Al5InP6 (space group P31m) was studied in DFT (PBE), where its average volume per atom equals 22 Å³ per atom.

In2Ga4As5P (space group Cm) was studied in DFT (LDA) (remark: doubtful: it includes the strain energy of another functional's geometry), where its enthalpy of formation equals -0.3 eV atom⁻¹.

Within DFT (LDA), a sheet of HfZrSe2Te2 (space group Pm) (3 layers) (remark: doubtful) is found to have a vacuum work function of 5.2 eV.

Within DFT (PBEsol), MoFe3 intermetallic (space group P63/mmc, No. 194) is found to have a magnetic moment per atom of 0.3 μB/atom.

The (11-20) face of Al1 In1 N1 Sb1 (space group P3m1, No. 156) (7.8 Å film) was studied in DFT (LDA) (remark: doubtful: it includes the strain energy of another functional's geometry), where its specific surface energy equals 0.3 J m-2.

Within PET-OMat-S (machine-learned potential), Co6 Fe2 Ni6 Pd1 Pt1 (space group I-42m, No. 121) is found to have a S-wave velocity of the polycrystalline material of 2.901 km/s and a Debye characteristic temperature from elastic data of 426.4 K.

A neutral scandium vacancy defect in a sheet of Bi1 Ge1 Sc1 Te4 (28-atom cell, from the pure elements) was studied in WC (remark: doubtful: it includes the strain energy of another functional's geometry), where its ΔE_f equals 4.0 eV.

The (001) surface of FePtSi2 (space group P21) (9.3 Å film) was studied in PET-OMat-S (machine-learned potential), where its specific surface energy equals 1.4 J m-2.